{"compound": "interstitial H near the interface of amorphous Hf0.5Zr0.5O2 on amorphous SiO2", "system": "4.5 Å into the amorphous Hf0.5Zr0.5O2 from interface 1, bonded to 1 O at charge +2, bonded to 1 Hf + 1 Zr at charge -2", "method": "HSE", "remark": "one site in one model; a metastable level; the glass itself may hold the carrier; the H stays a proton, with its electrons on the stack's own atoms; this method missed its lab check; includes rebonding", "vertical CTL (0 → +1) referenced to the VBM of a-Hf0.5Zr0.5O2 [eV]": 3.55, "reorganization energy in the final charge state, q = 0 → +1 [eV]": 1.72, "offset ΔQ of the potential energy minima in the configuration coordinate diagram, +1/0 [amu^½ Å]": 7.4}